First-principles data

## ordered Hf0.5Zr0.5O2 (P21, No. 4), point defect Si_Zr, atomically ordered alloy
r2SCAN results
remark: this charge state isn't settled
Bader charge of the Si atom in charge state +2: 3.29 e

## CuAu-I Ga0.5Al0.5As, point defect Si_Al, atomically ordered alloy
r2SCAN results
Bader charge of the Si atom in charge state +1: 1.23 e

## zinc-blende CdS (F-43m), Si on Cd's site
r2SCAN results
Bader charge of the Si atom in charge state +2: 2.64 e

## ZB GaAs, point defect Si_i
r2SCAN results
Bader charge of the Si atom in charge state +2: 0.56 e

## α-cristobalite SiO2(101) at a surface fluorine density of 4.9 nm⁻², top Si atom (originally bonded to 3 O and 1 F) carrying 1 acac (the surface has 1 F fewer), 1.63 nm² slab cell
r2SCAN+rVV10 results
Bader charge q of the silicon atom: 3.37 e
Σq_Bader over the ligands: -0.80 e
Δz(Si), outward positive: 0.20 angstrom
d_min(Si–surface): 1.64 angstrom
number of surface atoms still bonded to the Si atom: 3

## Si_Ti in TiN(111)/o-Hf0.5Zr0.5O2/TiN(111) (O excess of 5.6 nm⁻²), in the interfacial atomic layer of the electrode at interface 1, 3 N and 3 O nearest neighbours, areal density 6.3×10¹³ cm⁻²
LAK results
remark: one site in one model
charge state of the Si atom by Bader charge partitioning: 3.17 e

## monoclinic ZrO2 (P21/c), interstitial Si
r2SCAN results
Bader charge of the Si atom in charge state +4: 3.29 e
Bader charge of the Si atom in charge state +2: 2.10 e
Bader charge of the Si atom in charge state 0: 1.00 e

## cristobalite-like GeSe2 (I-42d, No. 122), point defect Si_Se
r2SCAN+rVV10 results
Bader charge of the Si atom in charge state +2: 0.87 e
Bader charge of the Si atom in charge state +1: 0.55 e
Bader charge of the Si atom in charge state 0: 0.50 e
Bader charge of the Si atom in charge state -1: 0.59 e
Bader charge of the Si atom in charge state -2: 0.65 e